When the point defect F_O in inverse spinel O₄SnZn₂ (Imma) (Wyckoff site 8h, x = 0, y = 0.02, z = 0.23, growth conditions giving the lowest defect formation energy) is calculated with r²SCAN with HSE06 band edges, the formation energy with Fermi level in mid gap is -0.81 eV. When a (1 0 1)-oriented surface of Ruddlesden-Popper Fe₂O₆Sr₃ (top layer FeO, then O) is calculated with r²SCAN+U, the surface energy is 0.91 J/m². We ran HSE on the point defect V_S in trigonal ordered MoSe₀.₅S₁.₅ (P3m1) (1b site (1/3, 2/3, 0.88)) and found that its transition level above valence band (0/-1) is 0.75 eV and its transition level below conduction band (0/-1) is 0.42 eV. When Al on Sc's site in ScI3 (R-3) is calculated with r²SCAN+rVV10 with HSE06 band edges, the unpaired electrons (charge +1) is 1, the unpaired electrons (charge 0) is 0.00 and the unpaired electrons (charge -1) is 1. When a randomly mixed alloy of LuNi₀.₇₅Fe₀.₂₅O₃ (Pnma) is calculated with r²SCAN+U, the mixing energy is 7.4 meV/atom, the interaction parameter is 0.198 eV per shared site, the net spin moment is 0.40 μB/atom, the density is 8.90 g/cm³ and the volume above Vegard's law is 0.3 %. We ran r²SCAN+rVV10 on orthorhombic BrIrS (Pmmn) and found that its exfoliation energy is 17.3 meV/Å², its exfoliation energy is 48 meV/atom and its layer ionisation energy is 5.54 eV. We ran r²SCAN+rVV10 on a single magnesium impurity atom in hexagonal Bi₅La₃Ti (P6₃/mcm) (remark: it replaces Ti) and found that its heat of solution at saturation is 0.27 eV and its change of volume is 7.3 Å³ per solute atom. We ran r²SCAN+rVV10 on the (110) surface of As2SeS2 (P21/c) (ending in half a plane of S over As, half a plane of S, As, S, As, half a plane of S and Se, from the bulk band edges) and found that its electron affinity is 4.49 eV. We ran r²SCAN on a randomly mixed alloy of Sc₀.₇₅Ta₀.₂₅CoGe (Pnma) and found that its volume is 15.0 Å³ per atom. When a (0 1 0)-oriented surface of monoclinic H₂MgO₈Se₂ (P2₁/c) (top layer a half-occupied layer of O, then Se, O, a half-occupied layer of O, O, H, Mg, H, O, 2 O, O, Se, Se, O, 2 O and O) is calculated with r²SCAN, the surface energy is 0.40 J/m². When Al on Si's site next to Be on Si's site in 4H-SiC (P63mc) is calculated with r²SCAN (remark: Al_Si–Be_Si(+1) may not be converged; at or just beyond a band edge in HSE06), the transition level above valence band (+1/0) is -0.03 eV. When the (100) surface of CuInSe2 (P-4m2) (ending in half a plane of InSe over CuSe) is calculated with r²SCAN+rVV10, the outer atoms move out from slab middle (In) is -0.97 Å and the outer atoms move out from slab middle (Se) is 0.43 Å.